1. Br7IrPt [No. 14], no spin: r2SCAN+rVV10 density 6.39 g cm⁻³, atomisation energy per atom 3.01 eV/atom
2. CuZr2N3 [R-3m]: PET-MAD, harmonic, on a structure that the potential relaxed and DFT didn't lowest Γ-point optical phonon frequency from a machine-learned potential (negative if imaginary) 86 1/cm, highest zone-centre mode wavenumber from an ML force field neglecting LO/TO splitting 743 1/cm, minimum phonon frequency over cell-doubling q-points with a machine-learned interatomic potential (negative values denote imaginary frequencies) 35 1/cm, wavenumber of the largest imaginary mode from a machine-learned force field (written as negative, 0 if absent) 0 1/cm, maximum phonon frequency (machine-learning potential) 745 1/cm, average phonon frequency from a machine-learning interatomic potential 353 1/cm
3. MgIr2Zn5 [Amm2]: the RPA on the bulk modulus (on r2SCAN's orbitals) RPA bulk modulus 140 GPa
4. Co4GaNi8Zn3 [No. 221]: DFT (r2SCAN) E_compound − E_competing phases 88 meV atom⁻¹, electronic DOS g(E_F) 0.57 per eV per atom
5. Ge2Ru3 [No. 62]: DFT (r2SCAN) formation energy per atom -0.1 eV/atom
6. In2NbRuSn3 [No. 113]: DFT (r2SCAN) atomic volume 22 Å3/atom
7. Fe2Ru4TiV [No. 123]: DFT (r2SCAN) max. atomic moment 3.38 μB, net magnetization 0.98 T, magnitude of the spin polarization at the Fermi level 66 %, min(E_non-FM) − E_FM 98 meV per magnetic atom
8. GeSiS [P2221]: r2SCAN+rVV10 formation energy per atom -0.3 eV/atom
9. B4C2O12Sb2 [No. 15]: r2SCAN+rVV10 atomic volume 13 Å3/atom
10. Cr3GeSbSiTi3 [No. 174]: DFT (r2SCAN) E_compound − E_competing phases 40 meV atom⁻¹, electronic DOS g(E_F) 0.35 per eV per atom
11. CuSnO3 [P-1]: r2SCAN+U max. atomic moment 0.71 μB, net magnetization 0.00 T, min(E_non-FM) − E_FM -7 meV per magnetic atom
12. S2Sn [No. 194]: r2SCAN+rVV10 formation energy per atom -0.2 eV/atom; vs experiment: S2Sn (P-3m1): formation enthalpy -167 kJ/mol, or -0.577 eV/atom (298 K)